Task: estimate the optB86b-vdW on r²SCAN geometries result for Mo migration by the interstitial mechanism in Pd2Si [P-62m] (remark: not checked against measurements; a lower, disordered structure isn't counted; the whole cell distorts, so it may depend on the cell's size).
Answer: E_m in the (001) plane 1.93 eV and formation energy of the highest transition state for Mo migration, referenced to bulk Mo 4.20 eV